{"formula": "ordered BiSbS0.5Te2.5", "sg": "Cm, #8", "case": "tellurium-site arsenic (As_Te) (site 5 of 5), site fraction 1/15", "xc": "HSE06+D3(BJ)", "calculated widest gap near the Fermi level [eV]": 0.468, "calculated gap between filled and empty levels [eV]": 0.000}
{"formula": "zirconium titanium germanide ZrTiGe", "sg": "I4/mmm, #139", "case": "titanium-site hafnium (Hf_Ti), site fraction 1/10", "xc": "PBEsol", "substitution energy [eV]": 0.3}
{"formula": "intermetallic WIr3", "sg": "Pmmn, #59", "case": "(100) slab, 8.7 Å thick film", "xc": "r2SCAN", "surface energy [J/m²]": 2.8}
{"formula": "Heusler ScPd2Al", "sg": "Fm-3m, #225", "case": "aluminum-site silicon (Si_Al), site fraction 1/8", "xc": "r2SCAN+SOC", "density of states within about 0.4 eV of the Fermi level [states/eV per atom]": 0.466}
{"formula": "HfRuPdGa", "sg": "I-4m2", "case": "(100) surface, 10.5 Å film", "xc": "WC", "remark": "doubtful: it includes the strain energy of another functional's geometry", "surface energy [J/m²]": 2.1}
{"formula": "BaB2SiSe6", "sg": "P1, #1", "case": "neutral vacant selenium site (Va_Se) (site 4 of 6), 30 atoms per supercell, pure elements as reference", "xc": "r2SCAN", "defect formation energy [eV]": 2.4}
{"formula": "vanadium cobalt silicide VCoSi", "sg": "P6_3mc, #186", "case": "(11-20) slab, 5.8 Å thick film", "xc": "r2SCAN", "surface energy [J/m²]": 2.8}
{"formula": "chalcopyrite AGS", "experiment": "formation enthalpy = -302.8 kJ/mol (298 K, EMF)", "xc": "PBEsol", "energy of formation [eV per atom]": -0.5}
{"formula": "intermetallic Ca2Zn3Al", "sg": "P6_3/mmc, #194", "case": "zinc-site gold (Au_Zn), site fraction 1/18", "xc": "r2SCAN+SOC", "density of states within about 0.4 eV of the Fermi level [states/eV per atom]": 0.370}
{"formula": "cesium rubidium arsenide CsRbAs3", "sg": "Fmmm, #69", "xc": "r2SCAN", "lattice constant a [Å]": 9.179, "lattice constant b [Å]": 10.31, "lattice constant c [Å]": 16.18}
{"formula": "intermetallic LaPt2Zn4", "sg": "P4_2/mnm, #136", "xc": "PET-OMat-S (machine-learned potential)", "shear modulus (Hill average) [GPa]": 22.32, "Young's modulus (Hill average) [GPa]": 62.18, "elastic constant C11 [GPa]": 112.8, "elastic constant C12 [GPa]": 84.12, "elastic constant C13 [GPa]": 85.05, "elastic constant C33 [GPa]": 145.0}
{"formula": "sodium calcium aluminum phosphide Na3Ca3AlP4", "sg": "P6_3mc, #186", "case": "phosphorus-site selenium (Se_P) (4-fold site), site fraction 1/16", "xc": "r2SCAN", "substitution energy [eV]": -0.2}